GeSnSi₂O₈ (space group Immm) / MACE-MPA-0 (machine-learned potential) / shear sound speed (polycrystalline): 5.049 km s⁻¹ / θD^el: 786.4 K
orthorhombic Ni₃Ta(001), 13.5 Å thick film / r2SCAN meta-GGA / surface energy: 2.78 J/m2
Na₃AsSe₄ (space group P4̄2₁c) / DFT (PBE) / calculated band gap Eg: 0.54 eV
NiMnP₂S₆ (space group C2), 2D sheet, 1 ML / rev-vdW-DF2 / ionization energy: 5.37 eV
Ga₄CaO₇ (space group C2/c) / DFT (PBE) / calculated widest band gap in the vicinity of the Fermi level: 2.535 eV / calculated energy gap between occupied and unoccupied states: 2.535 eV
B1 AlN(110), 5.7 Å thick film / SCAN (remark: doubtful: it includes the strain energy of another functional's geometry) / surface energy: 3.40 J/m2
Al₄RuOs(100) (space group C2/m), 4.2 Å thick film / PET-MAD-S 1.6+D3(BJ) (machine-learned potential) / surface energy: 2.07 J/m2
MoW₃Se₈ (space group Imm2), tungsten-site vanadium (site 2 of 2), substituted fraction x = 1/6 / DFT (PBE) (remark: doubtful: the moment doesn't fit the electron count, so bands are partly filled on this k-mesh) / calculated widest band gap in the vicinity of the Fermi level: 0.649 eV / calculated energy gap between occupied and unoccupied states: 0.000 eV